Within hybrid DFT (HSE06), a neutral O vacancy (site 2 of 2) in KNa2PO3S (Cm) (32-atom cell) is found to have a mean outward relaxation of the nearest neighbours around the defect of -0.161 angstrom and a largest displacement of a host atom of 0.282 angstrom.